## MnZnO2 (Pmc2_1, #26), (001) biaxial strain, ε = -3%
WC results
magnetic moment: 1.24 μB per atom

## CsRb2EuBi4 (Cmcm, #63)
PBE+U results
formation energy: -0.31 eV per atom

## NbN (niobium nitride) (Fm-3m, #225)
PBEsol results
density of states within about 0.2 eV of the Fermi level: 0.479 states/eV per atom
mean Fermi velocity: 8.446 10⁵ m/s

## VSeS (P-6m2), on the lattice of MoSeS
PBE+D3(BJ) results
density of states within about 0.4 eV of the Fermi level: 0.478 states/eV per atom
spin polarisation near the Fermi level: -11.46 %
largest spin moment on one atom: 0.802 μB

## Hf6TaNbC8 (C2/m, #12)
r2SCAN results
calculated band gap: 0.00 eV

## ordered NaMg0.5Cd0.5 (P6_3/mmc, #194)
RPBE results
density of states within about 0.2 eV of the Fermi level: 0.536 states/eV per atom

## ZnSO4 (F-43m)
LDA results
electron effective mass: 0.52 electron masses

## Cu3HgC (Pm-3m, #221)
PBE results
volume: 12.9 Å³ per atom

## RbNaSe (F-43m, #216)
PBEsol results
formation energy: -0.96 eV per atom

## wurtzite gallium nitride (P6_3mc, #186)
LAK results
lowest optical phonon at the zone centre (negative if imaginary): 154.2 cm⁻¹

## B2 PdMn (Pm-3m), +3% biaxial strain in the (110) plane
LDA results
density of states within about 0.4 eV of the Fermi level: 0.611 states/eV per atom
largest spin moment on one atom: 3.827 μB
energy relative to the unstrained cell: 16.50 meV/atom
mean in-plane stress, positive in tension: 6.380 GPa
expt.: unstrained PdMn (P4/mmm): ordered moment 4.4 μB (for Mn, neutron diffraction)

## NbMn2Al (Fm-3m), +0.5% biaxial strain in the (001) plane
LDA results
density of states within about 0.2 eV of the Fermi level: 0.851 states/eV per atom
mean Fermi velocity: 2.224 10⁵ m/s
spin polarisation near the Fermi level: -84.29 %
largest spin moment on one atom: 1.097 μB